A (010)-oriented film of TiMo (about 12 Å thick ({110} on the underlying cubic axes)) was studied in r2SCAN, where its workfunction equals 4.64 eV.
Within PW91, PtTe(11-20) surface (R-3m) (7.9 Å film) is found to have a workfunction of 4.81 eV.
rhombohedral trinickel disulfide(0001) surface (9.5 Å film) was studied in PBE, where its workfunction equals 5.28 eV.
Within PBE, WC-type niobium nitride(11-20) surface (P-6m2) (5.9 Å film) is found to have a workfunction of 4.03 eV. In experiments on NbN (phase not stated), the work function is 3.92 eV.